First-principles data

1. rearranged form of amorphous Si3N4 with NH2 and NH, one impact of a neutral 35 eV Ar atom, incident along the normal, aimed at a point 0.1 Å from the middle of the widest gap between the top atoms, on a line that passes 1.87 Å from H 2.1 Å below the top and 0.54 Å from N 3.1 Å below the top, slab at 0 K: r2SCAN molecular dynamics (remark: one trajectory, not a mean; a learned potential made the glass) closest approach of the projectile to any H atom 1.77 Å, closest approach of the projectile to any N atom 1.61 Å, closest approach of the projectile to any Si atom 1.99 Å